{"formula": "bixbyite Y2O3", "case": "bismuth replacing yttrium, charge +1, spin 1/2, on the Y site with 6 O at a mean 2.28 Å, about S6 symmetry, nucleus: Bi with 6 O at 2.25 to 2.26 Å, part of the defect and with the most spin", "xc": "r2SCAN on HSE06 geometries", "remark": "this charge is never the stable one; the isotropic part lacks core polarization", "Fermi contact hyperfine coupling of ²⁰⁹Bi [MHz]": 25650, "anisotropic ²⁰⁹Bi hyperfine constant b (A∥ = a + 2b) [MHz]": 2.91}